First-principles data

With r2SCAN+rVV10, we obtain for RbBSe3 [P21/c] an average volume of rubidium atoms by Bader partitioning of 28.9 Å3, an average volume of boron atoms by Bader partitioning of 6.4 Å3 and an average volume of selenium atoms by Bader partitioning of 32.3 Å3.
With r2SCAN, we obtain for FeMnHf2 [Fm-3m] a μ_Hf of -0.47 μ_B, a μ_Mn of 3.36 μ_B and a μ_Fe of 2.22 μ_B.